| Crystal | Space group | Case | Functional | Remark | Result | measured |
|---|---|---|---|---|---|---|
| PrPt8P2 | C2/m | - | DFT-r2SCAN | - | density 16.18 g/cm^3; ΔE vs. competing phases -9 meV/atom; N(EF) 0.39 per eV per atom | - |
| chalcopyrite CuGaTe2 | - | - | DFT-r2SCAN | - | maximum directional lattice thermal conductivity at 300 K from the Boltzmann transport equation with r2SCAN 11.86 W m⁻¹ K⁻¹ | - |
| orthorhombic PrScO3 | - | - | DFT-HSE06 | - | density 5.94 g/cm^3; ΔE vs. competing phases -41 meV/atom | density 5.965 g/cm³ (perovskite, from unit-cell volume) |
| Rb2CuTaTe4 | Fddd | (012) surface | DFT-r2SCAN | - | E_surf 0.16 J/m^2 | - |
| Ba2CuUO6 | I4/m | - | DFT-HSE06 | - | computed bandgap energy 3.15 eV | - |
| PrGaTe2 | P21/m | - | DFT-r2SCAN | - | average volume per atom 29.2 Å³/atom | - |
| holmium orthoferrite (HoFeO3) | - | - | Boltzmann equation in r2SCAN | - | wave-like tunneling fraction of the lattice thermal conductivity at 300 K from the Boltzmann transport equation with r2SCAN 10.58 %; mean ratio of phonon line width to phonon frequency at 300 K (DFT-BTE, r2SCAN) 2.81 % | - |
| Ba2MnZn2Sb2O2 | I4/mmm | (105) surface plane | DFT-r2SCAN | - | E_surf 0.44 J/m^2 | - |
| LuGaO3 | P63cm | - | r2SCANh | - | ε∞ 3.79; min ω_opt(Γ) 77 cm-1; highest Γ-point phonon frequency including LO–TO splitting 733 cm-1 | - |
| CdAlSbSe | R3m | - | derived from AMSET without the carriers' screening of phonons (r2SCAN's bands fitted to HSE06's, with spin-orbit coupling), and from the phonons' Boltzmann equation (r2SCAN+rVV10) | - | peak n-type ZT at 600 K with the lattice thermal conductivity scaled from 300 K 0.098 | - |
| Sc3ZnC | Imma | (011) surface plane | DFT-r2SCAN | - | work function Φ 3.79 eV | - |
| AgHg2AlS4 | I-4 | - | AMSET without the carriers' screening of phonons (r2SCAN's bands fitted to HSE06's, with spin-orbit coupling) | - | μe (AMSET, 600 K) 58 cm2/V·s; peak n-type thermoelectric power factor S²σ at 600 K from AMSET 2.8 μW/(cm K²); S (AMSET, ne = 10¹⁹ cm⁻³, T = 600 K) -180 μV K⁻¹; peak n-type ZT at 600 K with an assumed lattice thermal conductivity 0.15; second-best-axis μn at 600 K computed with AMSET 60 cm2/V·s; 1/τ_POP (electrons, pure crystal, 600 K) 148.0 per ps | - |
| Ir2BrCl5 | Cm | (001) surface plane | DFT-r2SCAN | - | E_surf 0.03 J/m^2 | - |
| CsLaZnTe3 | Cmcm | - | DFT-HSE06 | - | formation energy from the elements -1.35 eV per atom | - |
| delafossite CuGaO2 | R-3m | - | Boltzmann equation in r2SCAN+rVV10 | - | wave-like tunneling fraction of the lattice thermal conductivity at 300 K from the Boltzmann transport equation with r2SCAN 0.41 %; max/min LTC anisotropy at 300 K (DFT-r2SCAN + BTE) 1.82; worst-direction phonon thermal conductivity kph at 300 K (Boltzmann transport, r2SCAN) 25.84 W m⁻¹ K⁻¹; mean ratio of phonon line width to phonon frequency at 300 K (DFT-BTE, r2SCAN) 1.59 %; average κL at 300 K (BTE, r2SCAN) 32.93 W m⁻¹ K⁻¹ | - |
| Li2HfAs2 | P-3m1 | - | r2SCAN+rVV10 | - | bulk modulus B 65 GPa | - |
| Y3Cu3Sb4 | I-43d | - | DFT-r2SCAN | - | density 7.16 g/cm^3; ΔE vs. competing phases 8 meV/atom; atomization energy per atom 4.25 eV per atom | - |
| CaNb2O(P4O13)(P2O7) | C2/m | - | DD-r2SCANH with spin-orbit coupling | - | excess of the smallest direct bandgap over the fundamental bandgap at the DD-r2SCANH level 0.00 eV | - |
| antipovite (Cu5O2(PO4)2) | - | - | r2SCAN+U | - | largest atom-resolved magnetic moment 0.70 μ_B; saturation magnetisation μ_0M_s 0.00 T; energetic preference for ferromagnetism over the lowest-lying alternative ordering -15.8 meV per magnetic atom | - |
| KTl2MoF6 | Fm-3m | - | r2SCAN+U | the magnetic order is undecided | largest atom-resolved magnetic moment 1.73 μ_B; saturation magnetisation μ_0M_s 0.19 T; energetic preference for ferromagnetism over the lowest-lying alternative ordering 0.0 meV per magnetic atom | - |
| Pt5ZnAl2 | Cmmm | (110) surface | DFT-r2SCAN | - | work function Φ 4.54 eV | - |
| Sc(OH)3 | R-3 | - | DFT-r2SCAN | - | average volume per atom 8.7 Å³/atom | - |
| Ca3In4O9 | Cmm2 | gap: HSE06, wavelength: 193, period: 100, width: 30, height: 150 | r2SCAN with the gap of HSE06, with independent particles | - | film RI at 193 nm 1.97; Im(ñ) of the film at 193 nm 0.49 | - |
| CaMg2N2 | P-3m1 | - | a fit to the RPA's screening (on r2SCAN's bands) | - | range-separation parameter 1.32 Å⁻¹ | - |
| ThCr2Si2-type BaPd2As2 | - | element: Ba | PBEsol, harmonic | - | PBEsol frequency of the lowest zone-center optical mode (imaginary given as negative) -31 cm-1; PBEsol wavenumber of the highest mode at q = 0 with no LO-TO correction 181 cm-1; min ωph(q) over cell-doubling q (PBEsol, < 0 if imaginary) -11 cm-1; most negative imaginary-mode wavenumber calculated with the PBEsol functional (0 if none) -31 cm-1; highest phonon frequency calculated with PBEsol 181 cm-1 | - |
| Zn2SiO4 phase IV | - | - | r2SCANh | - | ε(0) 7.8 | Zn2SiO4 (willemite, R-3): static permittivity 6.6 (ceramic, at microwave frequency) |
| Hf3ZrC4 | Pm-3m | - | DFT-r2SCAN | - | density 11.08 g/cm^3; ΔE vs. competing phases 4 meV/atom; atomization energy per atom 7.97 eV per atom; N(EF) 0.12 per eV per atom | - |
| pyrite-type CdO2 | - | - | DFT-r2SCAN | - | density 6.39 g/cm^3; atomization energy per atom 2.92 eV per atom | - |
| LiBC | P63/mmc | (0001) surface plane | DFT-r2SCAN | - | E_surf 1.25 J/m^2 | - |
| Li2VF4 | Imma | - | r2SCAN+U | - | Debye velocity vD 3.23 km s⁻¹; maximum sound velocity over all directions 5.81 km s⁻¹; minimum acoustic velocity v_min over all propagation directions 2.58 km s⁻¹; polycrystalline acoustic impedance 17.6 MRayl; minimum lattice thermal conductivity at 300 K (Cahill model) 1.13 W m⁻¹ K⁻¹ | - |
| CdSe | P3221 | - | strained cells' levels (r2SCAN, without spin-orbit coupling) | - | conduction-band deformation potential 4.1 eV | - |
| ZrTi3Sn4O12 | I4mm | - | DFT-HSE06 | - | average volume per atom 13.8 Å³/atom | - |